methylated a-SiO2 slab modeling SiOCH, bearing 2.8 Si-CH3 groups and 1.4 OH groups per nm², reaction O-H* + acetone → O-(acetone·H)*, 1.45 nm² cell, gas at 10 Pa / transition-state theory on ωB97M-V//r2SCAN+rVV10 (remark: r2SCAN+rVV10 missed its lab check on sticking probabilities; one patch of a glass that a learned potential made; the slab may have a lower form) / Arrhenius activation energy for reaction from the adsorbed state (250 °C) 1.92 eV / base-10 logarithm of the unimolecular rate constant from the adsorbed state in s⁻¹ at 250 °C -6.4 / log10 of the backward rate constant (s⁻¹) at 250 °C -0.9 / log10 of the forward rate per site in s⁻¹ at 250 °C, ignoring the reverse reaction -11.7
clean Ru(0001), reaction Ru(dmpd)2 → C14H21Ru* + H* (by C-H scission; Ru(dmpd)2 = bis(2,4-dimethylpentadienyl)ruthenium) at a full inhibitor layer of aniline (bound by aniline → C6H6N* + ½ H2; 1.9 per nm²), 1.57 nm² cell, gas at 10 Pa / transition-state theory on r2SCAN+rVV10 (remark: not checked against measurements; with estimated vibrations) / Arrhenius activation energy for reaction from the adsorbed state (250 °C) 0.74 eV / base-10 logarithm of the Arrhenius A factor for reaction from the adsorbed precursor state in s⁻¹ at 250 °C 12.3 / base-10 logarithm of the unimolecular rate constant from the adsorbed state in s⁻¹ at 250 °C 5.2 / log10 of the backward rate constant (s⁻¹) at 250 °C 4.3 / log10 of the reaction probability per surface collision at 250 °C -4.0
amorphous Si3N4 with 4.3 NH2 and 4.3 NH per 100 Å² of surface, reaction [CH3O3S]* + Mo(CO)6 → [CH3O3S]Mo(CO)5* + CO at a full inhibitor layer of methanesulfonic acid (bound by MeSO3H + NH2* → CH3SO3* + NH3; 3.4 per nm²), 1.16 nm² cell, gas at 10 Pa / transition-state theory on optB88-vdW//r2SCAN+rVV10 (remark: not checked against measurements; its edge-sharing tetrahedra may be unusually reactive; one patch of a glass that a learned potential made; the slab has a lower form; with estimated vibrations) / Arrhenius activation energy for reaction from the adsorbed state (250 °C) 1.27 eV / base-10 logarithm of the unimolecular rate constant from the adsorbed state in s⁻¹ at 250 °C 0.7 / log10 of the backward rate constant (s⁻¹) at 250 °C 11.0 / log10 of the reaction probability per surface collision at 250 °C -9.2
a-Al2O3 (7.2 OH/nm²), reaction O-H* + AlMe2(OiPr) → O-AlMe(OiPr)* + CH4 (AlMe2(OiPr) = isopropoxodimethylaluminium) at a full inhibitor layer of aniline (bound by aniline + OH* → C6H6N* + H2O; 4.5 per nm²), 1.11 nm² cell, gas at 10 Pa / transition-state theory on ωB97M-V//r2SCAN+rVV10 (remark: not checked against measurements; one patch of a glass that a learned potential made; the slab has a lower form; with estimated vibrations) / Arrhenius activation energy for reaction from the adsorbed state (250 °C) 1.07 eV / base-10 logarithm of the unimolecular rate constant from the adsorbed state in s⁻¹ at 250 °C -2.0 / log10 of the reaction probability per surface collision at 250 °C -14.8
clean W(110), reaction Hf(NMe2)4 → C8H23HfN4* + H* (by C-H scission; Hf(NMe2)4 = tetrakis(dimethylamido)hafnium) at a full inhibitor layer of pyridine (bound by pyridine → C5H4N* + ½ H2; 4.7 per nm²), 1.48 nm² cell, gas at 10 Pa / transition-state theory on r2SCAN+rVV10 (remark: not checked against measurements; the inhibitors move aside, over an unknown barrier; with estimated vibrations) / Arrhenius activation energy for reaction from the adsorbed state (250 °C) 1.98 eV / base-10 logarithm of the Arrhenius A factor for reaction from the adsorbed precursor state in s⁻¹ at 250 °C 8.5 / base-10 logarithm of the unimolecular rate constant from the adsorbed state in s⁻¹ at 250 °C -10.5 / log10 of the backward rate constant (s⁻¹) at 250 °C 5.3 / log10 of the reaction probability per surface collision at 250 °C -24.1